Simulation summary

BeCdP₄Si₂ (space group I4̄), Dy substitutional on Cd (Dy_{Cd}) by r²SCAN with HSE06 band edges (remark: 4f levels left out) -> transition level ε(1+/0) measured from the VBM 1.82 eV, transition level ε(1+/0) measured down from the CBM 0.24 eV
antimonselite (Sb₂Se₃), Se vacancy (V_{Se}), 4c (0.21, 0.25, 0.31) by HSE06 (remark: further charges may be stable) -> transition level ε(2+/0) measured from the VBM 1.02 eV, transition level ε(2+/0) measured down from the CBM 0.42 eV
PrVGe3 (space group P63/mmc), (10-10) surface, ending in Ge over Pr by r2SCAN -> isotropic part of the surface stress tensor (positive for tension) 3.0 N/m
orthorhombic LaO₄Ta, H in an interstitial position (Hᵢ) by HSE06 (remark: The perfect crystal gains by a distortion that a defect or a carrier set off in another calculation, so it is probably unstable at 0 K, and these numbers are for the undistorted form) -> transition level ε(1+/1-) measured from the VBM 3.91 eV, transition level ε(1+/1-) measured down from the CBM 1.06 eV
O₂Pa₂S₂Se (space group R3̄m) by r²SCAN+rVV10 -> calculated 1L band gap 0.97 eV, calculated energy gap of an isolated layer including spin–orbit effects 0.65 eV
zinc-blende BP (space group F4̄3m), S substitutional on P (S_{P}) by r²SCAN with HSE06 band edges (remark: further charges may be stable) -> transition level ε(1+/0) measured from the VBM 1.91 eV, transition level ε(1+/0) measured down from the CBM 0.05 eV
bismuth indium sulfide (BiIn₂S₄) (space group P4/nnc), (110) face, a half layer of Bi termination above S by r²SCAN+rVV10 -> outward relaxation of surface Bi atoms relative to the slab center -0.36 angstrom
iridium silicide (Ir₃Si₇) (space group Im3̄m), (110) face, Si termination above IrSi₂ by r2SCAN -> work function φ 4.8 eV
PPdS(100) surface (space group Pbcn), S termination above Pd, from the bulk band edges by HSE06 -> VBM depth below vacuum 6.2 eV
chalcopyrite BCuSe₂, Co substitutional on Cu (Co_{Cu}), at the chemical potential limit most favorable to the defect by r²SCAN with HSE06 band edges -> defect formation enthalpy with the Fermi energy at midgap 0.92 eV
potassium gold selenide (KAuSe) (space group Cmcm), Au-on-K antisite defect (Au_{K}) by r²SCAN+rVV10 with HSE06 band edges -> E_ZPL (hole capture, initial charge -2) 1.83 eV, relaxation energy for hole capture in charge state -2 0.57 eV, avg. phonon energy (h⁺ capture at q = -2) 9 meV, Huang–Rhys factor (lower bound) for hole capture in the -2 charge state 61.9, classical hole capture barrier from the configuration coordinate diagram (initial charge -2) 0.69 eV, Eem (radiative h⁺ capture, initial charge -2) 1.26 eV
scandium tungsten oxide (Sc₂WO₆) (space group P4₂/mnm), W-on-Sc antisite defect (W_{Sc}) by HSE06 -> transition level ε(0/1-) measured from the VBM 3.39 eV, transition level ε(0/1-) measured down from the CBM 0.54 eV
MgNi2O4 (space group I41/amd) by r2SCAN -> μ_Ni 0.85 Bohr magnetons, μ_O 0.05 Bohr magnetons
Y4PdAg2Ga (space group R-3m), (0001) surface, ending in Ag over Y and, on the other side, ending in Y over Pd by r2SCAN -> mean specific surface energy 1.22 J m⁻², isotropic part of the mean tensile surface stress 1.5 N/m
CdS₀.₅₁₄Te₀.₄₈₆ (space group F4̄3m), random alloy by r²SCAN+rVV10 -> alloy formation energy relative to the end members 26.2 meV per atom, solid-solution interaction parameter W 0.210 eV per shared site, density 5.41 g/cm3, volume expansion relative to Vegard's rule -0.6 %
Cu2CdGeSe2S2 (space group C2), (100) surface, ending in half a plane of Cu over SeS, from the bulk band edges by r2SCAN -> VBM depth below vacuum 4.9 eV